DFT results

A (0001)-oriented surface of alpha-quartz SiO<sub>2</sub> (film thickness 7.4 Å) was studied in PBEsol, where its ionization energy equals 8.47 eV. In the lab, SiO2 (amorphous) shows an ionisation energy of 9.4 eV.